DFT results

At the r2SCAN on HSE06 geometries level, a pair made of a substitutional manganese impurity at the gallium site and a substitutional sulfur impurity at the nitrogen site in wurtzite GaN (charge +1, spin 2, about Cs symmetry, nucleus: Ga with 4 N at 1.92 to 1.97 Å, 2.87 Å from the atom with the most spin, mean of 2 alike) shows a nuclear quadrupole coupling constant (NQCC) of gallium-69 of -11.6 MHz and a spin-up minus spin-down electron count in the atom's Voronoi cell of 0.008 electrons.
According to HSE06, a pair made of a substitutional chlorine impurity at the oxygen site and a substitutional magnesium impurity at the gallium site in monoclinic Ga2O3 (charge +1, spin 1/2, on the O site with 3 Ga at a mean 1.91 Å and the Ga site with 6 O at a mean 2.00 Å, about C1 symmetry, nucleus: Ga with 6 O at 1.93 to 2.09 Å, 2.09 Å from the atom with the most spin) has a nuclear quadrupole coupling constant (NQCC) of gallium-69 of 17.6 MHz, an EFG asymmetry (Vxx − Vyy)/Vzz of 0.09, a spin-up minus spin-down electron count in the atom's Voronoi cell of -0.006 electrons, a PAW-sphere s spin population of the atom of -0.003 electrons, a spin-up minus spin-down p occupation in the atom's PAW sphere of -0.005 electrons and an atomic d spin population ρd (PAW sphere) of -0.001 electrons.
At the PBEsol on HSE06 geometries level, Li on Zn's site next to Mg on Zn's site in InGaZnO4 (P2/m) (Ga and Zn ordered in rows, charge 0, spin 1/2, about C1 symmetry, nucleus: Ga with 5 O at 1.87 to 2.11 Å, 1.91 Å from the atom with the most spin) (remark: the sign means little, as η is near 1) shows a nuclear quadrupole coupling constant (NQCC) of gallium-69 of -8.69 MHz.